First-principles data

We ran LDA on monoclinic Sr2SnH8 (space group C2/m) (remark: doubtful: it includes the strain energy of another functional's geometry) and found that its ΔH_f is -0.22 eV/atom. We ran LDA on HfTi2SiC4 (space group P3m1) (remark: doubtful: it includes the strain energy of another functional's geometry) and found that its ΔH_f is -0.12 eV/atom. We ran mBEEF on Al7AsSb6 (space group I-4m2) (remark: doubtful: it includes the strain energy of another functional's geometry) and found that its ΔH_f is -0.33 eV/atom. We ran HSE on tetragonal Pb5Sn3 (space group P4/mmm) and found that its ΔH_f is 0.07 eV/atom.